Computed values

Ge diffusion along the coincidence interface of Ru(0001) with Ti-terminated TiN(111), matched at 16:13 surface cells, rotated by 13.9°, TiN strained by 0.3% and 0.3% | RPBE (remark: the same calculation in r2SCAN missed its lab check; an idealized interface) | migration barrier of the pair of substitutional Ge and a vacancy on Ru sites (along [2-1-10]) 2.08 eV | migration barrier of the pair of substitutional Ge and a vacancy on Ru sites (along [01-10]) 2.08 eV